First-principles data

[r2SCAN+rVV10] SrPbS₂ (R-3m): change of the mean refractive index with pressure = 9.19 10⁻³ per GPa, largest stress-optic coefficient = 33.33 per TPa, largest acousto-optic figure of merit for longitudinal sound = 19.6 10⁻¹⁵ s³/kg, largest Brillouin figure n⁷p²/ρv = 908 10⁻⁹ m² s/kg
[r2SCAN+rVV10] Rb₂Sn₂O₃ (R-3m): change of the mean refractive index with pressure = 30.83 10⁻³ per GPa, largest stress-optic coefficient = 27.85 per TPa, largest acousto-optic figure of merit for longitudinal sound = 69.6 10⁻¹⁵ s³/kg, largest Brillouin figure n⁷p²/ρv = 1544.2 10⁻⁹ m² s/kg
[r2SCAN+rVV10] Zr₂SnO₆ (C2/m): change of the mean refractive index with pressure = 10.38 10⁻³ per GPa, largest stress-optic coefficient = 29.3 per TPa, largest acousto-optic figure of merit for longitudinal sound = 14.27 10⁻¹⁵ s³/kg, largest Brillouin figure n⁷p²/ρv = 468.2 10⁻⁹ m² s/kg
[r2SCAN meta-GGA] BeV₂O₆ (C2): change of the mean refractive index with pressure = 33.07 10⁻³ per GPa, largest stress-optic coefficient = 30.88 per TPa, largest acousto-optic figure of merit for longitudinal sound = 22.92 10⁻¹⁵ s³/kg, largest Brillouin figure n⁷p²/ρv = 822.4 10⁻⁹ m² s/kg